When an H atom (neighbours Ga at 1.68 Å (which has 2 O), Ga at 1.85 Å (4 O); nearest O at 2.33 and 2.52 Å) at an O vacancy with one H 2.7 Å away (charge -1; as H on metal; the missing O was bonded to 1 In, 1 Ga and 1 Zn; the metals nearest to the vacant site are In at 1.3 Å, Ga at 1.6 Å, Zn at 2.7 Å, In at 3.1 Å and Ga at 3.4 Å) in amorphous InGaZnO4 generated with a cooling rate of 270 K/ps is calculated with r2SCAN meta-GGA (remark: such values missed their lab check, which had only other elements; a learned potential made the glass; metals trap two of the electrons, and in HSE06 such forms are almost never as stable as charge +1), the ²H quadrupole coupling C_Q (eQV_zz/h) is 0.069 MHz and the η (EFG) is 0.12.